compound	space group	theory	result	expt.
cubic potassium tetrathioantimonate	No. 217	HSE06	theoretical minimum direct energy gap 3.61 eV; volumetric mass density 2.55 g/cm3; E$_{hull}$ (compound itself excluded from the hull) 8 meV per atom	-
monoclinic cadmium dihydroxide	No. 8	HSE06	theoretical minimum direct energy gap 3.55 eV	-
β-cristobalite-type germanium oxide	No. 122	PBE	theoretical minimum direct energy gap 3.84 eV	GeO2 (rutile, P42/mnm): band gap = 4.68 eV
triclinic NbThSCl$_{7}$	No. 2	HSE06	theoretical minimum direct energy gap 2.71 eV	-